First-principles data

When an O atom (bonded to 3 Ga; 3.42 Å from the defect) at interstitial H (charge +1; as a hydroxyl; nearest metals Ga at 2.5 Å, Ga at 2.6 Å, In at 2.8 Å, Ga at 2.8 Å and Ga at 2.8 Å) in a-InGaO (In:Ga = 1:5) is calculated with LAK on r2SCAN geometries (remark: such values missed their lab check; a learned potential made the glass; includes a lasting rearrangement of the glass), the nuclear quadrupole coupling constant C_Q of ¹⁷O is 4.71 MHz.
When an O atom (bonded to 1 In and 2 Ga at 1.88 to 2.10 Å) in amorphous In-Ga-Zn oxide (In:Ga:Zn = 3:2:1) (defect-free, quenched sample 8) is calculated with LAK on r2SCAN geometries (remark: such values missed their lab check; a learned potential made the glass), the nuclear quadrupole coupling constant C_Q of ¹⁷O is 3.91 MHz.
When an O atom (bonded to 1 Ga and 3 Zn; 3.00 Å from the defect) at interstitial H (charge -1; as a hydroxyl; nearest metals Zn at 2.3 Å, Zn at 2.5 Å, Zn at 2.5 Å, Zn at 2.6 Å and Zn at 2.9 Å) in amorphous In-Ga-Zn-O (In:Ga:Zn = 1:1:4) is calculated with r2SCAN (remark: such values missed their lab check; a learned potential made the glass; metals trap two of the electrons, and in HSE06 such forms are almost never as stable as charge +1; includes a lasting rearrangement of the glass), the nuclear quadrupole coupling constant C_Q of ¹⁷O is 2.85 MHz and the η (EFG) is 0.51.
When an O atom (bonded to 1 Ga and 3 Zn; 2.96 Å from the defect) at an O vacancy (charge 0; the missing O was bonded to 1 Ga and 3 Zn; nearest metals Zn at 1.7 Å, Zn at 1.8 Å, Zn at 1.9 Å, Ga at 3.0 Å and Zn at 3.2 Å) in a-GaZnO (Ga:Zn = 1:2) is calculated with LAK on r2SCAN geometries (remark: such values missed their lab check; a learned potential made the glass; includes a lasting rearrangement of the glass), the nuclear quadrupole coupling constant C_Q of ¹⁷O is 3.98 MHz.
When an O atom (bonded to 2 In and 1 Ga; 3.78 Å from the defect) at an O vacancy (charge 0; the missing O was bonded to 2 In and 2 Ga; nearest metals In at 1.8 Å, Ga at 1.8 Å, In at 2.1 Å, Ga at 2.3 Å and Ga at 3.7 Å) in amorphous In-Ga oxide (In:Ga = 2:1) is calculated with r2SCAN (remark: such values missed their lab check; a learned potential made the glass), the nuclear quadrupole coupling constant C_Q of ¹⁷O is 4.07 MHz and the η (EFG) is 0.47.
When an O atom (bonded to 3 Ga at 1.82 to 1.95 Å) in a-GaZnO (Ga:Zn = 5:1) (defect-free, quenched sample 4) is calculated with LAK on r2SCAN geometries (remark: such values missed their lab check; a learned potential made the glass), the nuclear quadrupole coupling constant C_Q of ¹⁷O is 4.52 MHz.
When an O atom (bonded to 2 In and 1 Ga at 1.86 to 2.22 Å) in amorphous In-Ga-Zn oxide (In:Ga:Zn = 2:1:3) (defect-free, quenched sample 4) is calculated with LAK on r2SCAN geometries (remark: such values missed their lab check; a learned potential made the glass), the nuclear quadrupole coupling constant C_Q of ¹⁷O is 3.59 MHz.
We ran r2SCAN with semicore states on an O atom (bonded to 3 Ga at 1.85 to 2.02 Å) in a-Ga2O3 (defect-free, quenched sample 5) (remark: such values missed their lab check; a learned potential made the glass) and found that its nuclear quadrupole coupling constant C_Q of ¹⁷O is 6.07 MHz.